DFT results

When an In atom (bonded to 5 O; 4.00 Å from the defect) at an O vacancy (charge +2; the missing O was bonded to 1 In, 1 Ga and 1 Zn; nearest metals In at 2.3 Å, Zn at 2.7 Å, Zn at 2.7 Å, Ga at 3.2 Å and Ga at 3.4 Å) in amorphous phase of In-Ga-Zn-O with 4:2:3 cation stoichiometry is calculated with r²SCAN (remark: not checked against measurements; a learned potential made the glass; includes a lasting rearrangement of the glass; without the cell's charged background, about 0.2 eV higher per unit of positive charge; with the core hole its sign may differ), the initial-state In 1s binding-energy shift (relative to its element's mean in the defect-free film) is -0.36 eV and the initial-state In 1s binding-energy shift (relative to the same atom without the defect) is -0.11 eV.
When an O atom (bonded to 2 In, 1 Ga and 1 Zn; 3.59 Å from the defect) at interstitial H (charge -1; as a hydroxyl; nearest metals Zn at 2.4 Å, Ga at 2.5 Å, In at 2.6 Å, Zn at 2.7 Å and Zn at 2.7 Å) in amorphous In-Ga-Zn oxide (In:Ga:Zn = 1:4:1) is calculated with LAK on r²SCAN geometries (remark: such values missed their lab check; a learned potential made the glass; it may ionize in a larger cell; metals trap two of the electrons, and in HSE06 such forms are almost never as stable as charge +1), the quadrupole coupling C_Q of ¹⁷O is 2.56 MHz.
When CNH adsorbed on Al-terminated D023-ZrAl3(110) is calculated with rev-vdW-DF2 (remark: this method missed its lab check), the formation energy (against CH4(g), NH3(g) and H2(g)) is 1.96 eV.
We ran HSE on arsenic vacancy near the Al₂O₃/In₀.₅Ga₀.₅As(110) interface (depth 7.1 Å into In₀.₅Ga₀.₅As from interface 1 (top In₀.₅Ga₀.₅As(110)/Al₂O₃ interface), bonded to 2 Ga and 2 In) (remark: one site in one model; one charge is only metastable; includes a wider rearrangement of the stack; this method missed its lab check; includes rebonding) and found that its mass-weighted displacement ΔQ between the charge states (-1/-3) is 19.1 amu^½ Å.
We ran LC-ωPBE on a Si dangling bond (backed by three O) near the interface of SiO2 on Si(001) under 1.5% biaxial compression (3.6 Å into the amorphous SiO2 from interface 2, total charge 0, reaction: Si• + H2 → Si-H + H) (remark: one path at one site in one model; an end point may not be fully relaxed; the same calculation in HSE06 missed its lab check) and found that its forward barrier is 0.52 eV, its reverse barrier is 0.28 eV and its reaction energy (final less initial state) is 0.25 eV.
When a Zn atom (bonded to 4 O; 3.50 Å from the defect) at an O vacancy (charge +2; the missing O was bonded to 4 Zn; nearest metals Zn at 2.1 Å, Zn at 2.6 Å, Zn at 2.8 Å, Zn at 2.9 Å and Ga at 3.5 Å) in amorphous phase of In-Ga-Zn-O with 1:3:6 cation stoichiometry is calculated with r²SCAN (remark: not checked against measurements; a learned potential made the glass; without the cell's charged background, about 0.2 eV higher per unit of positive charge; with the core hole its sign may differ), the initial-state Zn 1s binding-energy shift (relative to its element's mean in the defect-free film) is 0.10 eV and the initial-state Zn 1s binding-energy shift (relative to the same atom without the defect) is 0.53 eV.
When the reaction CHOH* → HCO* + H* on Ir(100) is calculated with RPBE//rev-vdW-DF2 (remark: not checked against measurements), the reaction energy (each species adsorbed separately) is -0.33 eV.
When the Be-H pair (Be_{Ga}–Hᵢ) in β-Ga₂O₃ [#12] (charge +1, spin 1/2, on the Ga site with 4 O at a mean 1.84 Å, about C1 symmetry, nucleus: O with 3 Ga at 1.87 to 1.99 Å, 2.41 Å from the atom with the most spin) is calculated with HSE, the isotropic ¹⁷O hyperfine coupling a is -50.0 MHz, the axial ¹⁷O hyperfine coupling b (A∥ = a + 2b) is -37.8 MHz, the quadrupole coupling eQVzz/h of ¹⁷O is 1.45 MHz, the field-gradient asymmetry η is 0.01, the net spin on the atom (in its Voronoi cell) is 0.222 electrons and the net s spin on the atom (in its PAW sphere) is 0.008 electrons.
When an O atom (bonded to 3 Ga; 2.89 Å from the defect) (the higher in shift of 2 such) at interstitial H (charge -1; as a hydroxyl; nearest metals Ga at 2.3 Å, Zn at 2.4 Å, Ga at 2.6 Å, Ga at 3.1 Å and Zn at 3.2 Å) in amorphous gallium zinc oxide with an atomic Ga:Zn ratio of 5:1 is calculated with r²SCAN (remark: not checked against measurements; a learned potential made the glass; metals trap two of the electrons; without the cell's charged background, about 0.2 eV higher per unit of positive charge; with the core hole its sign may differ), the initial-state O 1s binding-energy shift (relative to its element's mean in the defect-free film) is 0.22 eV and the initial-state O 1s binding-energy shift (relative to the same atom without the defect) is -0.23 eV.
We ran ωB97M-V/SMD//B3LYP-D4 on the aqueous cleavage of the Si-Si bond of Si(SiH3)F2-SiH3 (a cluster model of silicon) by water (6 further explicit waters, in pure water, associative path) (remark: this method missed its lab check) and found that its Gibbs energy barrier at 25 °C (largest rise from the reactants or any minimum reached first) is 66.1 kJ/mol and its log10 of the Eyring rate per bond in s⁻¹ (25 °C, in pure water) is 1.2.
We ran r²SCAN + one-dimensional multiphonon theory with HSE06 coupling on the Si-H pair (Si_{N}–Hᵢ) in beta-Si₃N₄ [#176] (N site, CN = 3 (Si), d_avg = 1.74 Å, M = 1 μB (q = -1), 0 μB (q = -2), metastable at q = -1) (remark: one charge is never the lowest (negative U); the pair isn't bound at some charges; from an extrapolated curve; other routes probably dominate; such values missed their lab check badly, and real capture can be far faster) and found that its direct multiphonon capture cross-section at 300 K (hole capture at charge -2) is 1.7e-20 cm².
When the reaction SiH₂I₂* → SiHI₂* + H* on Si-terminated TaSi₂(101̄2) precovered with 3.9 N(CH₃)₂ per nm² (1.53 nm² of surface per periodic cell) is calculated with harmonic transition-state theory on r²SCAN+rVV10//rev-vdW-DF2 (remark: the same calculation in rev-vdW-DF2 missed its lab check on clean surfaces' barriers; an adsorbed state may be short-lived; it may split as it lands; the layer rearranges into a higher form than its reference, and a lower one may exist; the barrier may be far too high, as the top wasn't joined to the reactant; no saddle, as the path falls straight to the products), the log10 of the forward rate constant in s⁻¹ (200 °C) is 6.9, the log10 of the forward rate constant in s⁻¹ (300 °C) is 7.8 and the log10 of the forward rate constant in s⁻¹ (400 °C) is 8.5.